Crystal & System & Theory & Remark & Transition level above valence band of In0.5Ga0.5As (+2/+1) [eV] & Transition level below conduction band of In0.5Ga0.5As (+2/+1) [eV] & Transition level above valence band of amorphous Al2O3 (+2/+1) [eV] & Transition level below conduction band of amorphous Al2O3 (+2/+1) [eV] \\
\hline
near-interface As vacancy at Al$_{2}$O$_{3}$ on cation-terminated In$_{0.5}$Ga$_{0.5}$As(001) & 1.9 Å into the In0.5Ga0.5As from interface 2, the lower cation-terminated (001) face of In0.5Ga0.5As against Al2O3, at a site bonded to 2 Ga + 2 In & HSE06 & one site in one model; one charge is only metastable; includes a wider rearrangement of the stack; the defect moves or rebonds away from this site; this method missed its lab check & -0.18 & 0.70 & 1.74 & 3.70 \\